am-InGaZnO4, O atom (bonded to 1 Ga and 2 Zn; 2.44 Å from the defect) at interstitial H (charge -1; as a hydroxyl; nearest metals Zn at 2.4 Å, Zn at 2.5 Å, Ga at 2.5 Å, Ga at 2.5 Å and In at 2.8 Å) | r2SCAN (remark: such values missed their lab check; a learned potential made the glass; metals trap two of the electrons, and in HSE06 such forms are almost never as stable as charge +1; the sign means little, as η is near 1) | ¹⁷O quadrupolar coupling constant C_Q -4.30 MHz | quadrupolar asymmetry 0.93